We ran PET-OMat-S (machine-learned potential) on HfTi2CrN4 in #65 (-0.5% uniaxial strain along [010]) and found that its energy relative to the unstrained cell is 0.360 meV/atom and its uniaxial stress, positive in tension is -2.304 GPa.
When Ga3B3As4Bi2 in #156 (+1.5% uniaxial strain along [11-20]) is calculated with PBEsol, the energy relative to the unstrained cell is 1.649 meV/atom and the uniaxial stress, positive in tension is 1.804 GPa.
When rutile PbO2 (+3% biaxial strain in the (001) plane) is calculated with r2SCAN+rVV10, the energy relative to the unstrained cell is 13.68 meV/atom and the mean in-plane stress, positive in tension is 5.212 GPa.
When NiBaO3 in #186 (+0.75% biaxial strain in the (0001) plane) is calculated with PBEsol, the energy relative to the unstrained cell is 0.815 meV/atom and the mean in-plane stress, positive in tension is 1.594 GPa.
When ZnRu4V2Si in #129 (+4.5% biaxial strain in the (100) plane) is calculated with r2SCAN (remark: doubtful), the energy relative to the unstrained cell is 64.68 meV/atom.
When S in P21/c (-3.6% uniaxial strain along [001]) is calculated with PET-OMAD-S+D3(BJ) (machine-learned potential), the energy relative to the unstrained cell is 1.584 meV/atom and the uniaxial stress, positive in tension is -0.682 GPa.
When fcc Pt (-3.6% uniaxial strain along [001]) is calculated with GFN1-xTB (tight binding), the energy relative to the unstrained cell is -1.248 meV/atom and the uniaxial stress, positive in tension is 0.417 GPa.
When SnCo2Mn in #225 (+1% biaxial strain in the (111) plane) is calculated with MACE-MPA-0 (machine-learned potential), the energy relative to the unstrained cell is 2.994 meV/atom and the mean in-plane stress, positive in tension is 3.510 GPa.
We ran r2SCAN+D3(BJ) on HfSe3 in #63 (+1% biaxial strain in the (010) plane) and found that its energy relative to the unstrained cell is 1.957 meV/atom and its mean in-plane stress, positive in tension is 1.330 GPa.
We ran MACE-MPA-0 (machine-learned potential) on ordered Hf0.25Zr0.75O2 in #1 (+1.5% biaxial strain in the (001) plane) and found that its energy relative to the unstrained cell is 6.996 meV/atom and its mean in-plane stress, positive in tension is 6.357 GPa.
We ran MACE-MPA-0 (machine-learned potential) on Mg3Y2Co2 in C2/m (+3% biaxial strain in the (010) plane) and found that its energy relative to the unstrained cell is 3.897 meV/atom and its mean in-plane stress, positive in tension is 0.921 GPa.
When PuSe2 in #129 (+1.5% biaxial strain in the (001) plane) is calculated with MACE-MPA-0 (machine-learned potential), the energy relative to the unstrained cell is 4.651 meV/atom and the mean in-plane stress, positive in tension is 2.081 GPa.
We ran PET-OMAD-S (machine-learned potential) on Cs2GeCl5Br in #107 (+3% uniaxial strain along [001], other dimensions held) and found that its energy relative to the unstrained cell is 1.233 meV/atom and its uniaxial stress, positive in tension is 0.437 GPa.
When Hg6S4SeTe in #156 (-1% uniaxial strain along [11-20]) is calculated with PBEsol, the energy relative to the unstrained cell is 0.274 meV/atom and the uniaxial stress, positive in tension is -0.353 GPa.
When layered perovskite Nb2Sr2O7 in #36 (-3% uniaxial strain along [100], other dimensions held) is calculated with SevenNet-0 (machine-learned potential), the energy relative to the unstrained cell is 10.92 meV/atom and the uniaxial stress, positive in tension is -8.085 GPa.
We ran PET-OMat-S (machine-learned potential) on MnCo2Al in Fm-3m (-1.5% biaxial strain in the (001) plane) and found that its energy relative to the unstrained cell is 4.766 meV/atom and its mean in-plane stress, positive in tension is -4.388 GPa.
When LaAu6Si2 in P4/mmm (+1.6% biaxial strain in the (001) plane) is calculated with r2SCAN (remark: doubtful), the energy relative to the unstrained cell is 1.304 meV/atom.
We ran SevenNet-0 (machine-learned potential) on CuIn2Bi in R3m (-1.2% biaxial strain in the (0001) plane) and found that its energy relative to the unstrained cell is 0.606 meV/atom and its mean in-plane stress, positive in tension is -0.314 GPa.
When BiScO4 in #65 (+0.5% biaxial strain in the (010) plane) is calculated with MACE-MPA-0 (machine-learned potential), the energy relative to the unstrained cell is 0.735 meV/atom and the mean in-plane stress, positive in tension is 1.729 GPa.
We ran CHGNet 0.3.0 (machine-learned potential) on tetragonal WB (+4.5% uniaxial strain along [100]) and found that its energy relative to the unstrained cell is 0.740 meV/atom and its uniaxial stress, positive in tension is 1.429 GPa.
We ran PET-OMAD-S (machine-learned potential) on V2O5 in #55 (+1.5% shear strain between [010] and [001]) and found that its energy relative to the unstrained cell is 0.336 meV/atom and its shear stress is 0.498 GPa.
When Mn2Co3NiAu2N in Fmm2 (-2.25% biaxial strain in the (001) plane) is calculated with MACE-MPA-0 (machine-learned potential), the energy relative to the unstrained cell is 9.529 meV/atom and the mean in-plane stress, positive in tension is -5.735 GPa.
When InGeTe3 in P-31m (+1% biaxial strain in the (0001) plane) is calculated with r2SCAN+rVV10, the energy relative to the unstrained cell is 1.760 meV/atom and the mean in-plane stress, positive in tension is 0.926 GPa.
We ran MACE-MPA-0 (machine-learned potential) on Al2Ru3Si in #65 (+1.5% biaxial strain in the (100) plane) and found that its energy relative to the unstrained cell is 7.648 meV/atom and its mean in-plane stress, positive in tension is 5.939 GPa.